First-principles data

At the r2SCAN level, the (0001) facet of Hf2 La1 N4 Sc1 (R-3m) shows an E_surf of 1.6 J/m2.

According to HSE06, As1 Bi1 Te3 (Fdd2) has a calculated lowest direct bandgap of 0.77 eV.